baddeleyite-type HfO2, interstitial Ta, in the q = +3 charge state; DFT-r2SCAN (remark: the ground state's spin is unsure); Hf Bader charge (one atom, 3.0 Å from the defect center) 2.60 e; Hf Bader charge (one atom, 3.1 Å from the defect center) 2.62 e; Hf Bader charge (one atom, 3.3 Å from the defect center) 2.66 e; q_Bader(O) averaged over 2 atoms 3.3 Å from the defect center -1.35 e; O Bader charge (one atom, 4.7 Å from the defect center) -1.30 e